Computed values

| Crystal | System | Method | Remark | Result |
|---|---|---|---|---|
| perovskite CaTiO3 with 4 La for Ca and 4 Sc for Ti in 8 formula units | one quasi-random cell, stress-free, space group P1, pseudocubic axes a ≤ b ≤ c | LDA | not checked against measurements; the perovskite cell's tilts and polarity may come from its cation order; the cell is polar, so this may be a frozen ferroelectric's response; includes local shifts around the defects | ionic polarization calculated from formal charges 3.7 μC/cm² |
| clean Ag(111) | ordered monolayer of the phosphonic acid C2H7O3P (R-PO(OH)2 → RPO3H* + ½ H2, R = ethyl), 3.47 molecules per nm², 1 per cell | rev-vdW-DF2 | this kind of calculation missed its lab check | ML thickness (top atom of uncoated substrate to top atom of film, leaving out H) 4.4 Å |
| clean Al(111) | ordered monolayer of the phosphonic acid C7H9O3P (R-PO(OH)2 → RPO3H* + ½ H2, R = benzyl), 4.84 molecules per nm², 2 per cell | r2SCAN+rVV10 on rev-vdW-DF2 geometries | not checked against measurements | work function of the bare surface 4.16 eV |
| the reaction SiH2I2* → SiHI2* + H* on Si-terminated NiSi2(111) precovered with 15.6 Ni per nm² | 1.15 nm² cell | harmonic transition-state theory on optB88-vdW//rev-vdW-DF2 | the same calculation in rev-vdW-DF2 missed its lab check on clean surfaces' barriers | common logarithm of the rate constant of the back reaction in s⁻¹ per site, at 300 °C and unit coverages 13.1; log10 of the reactive sticking coefficient at 300 °C 0.0 |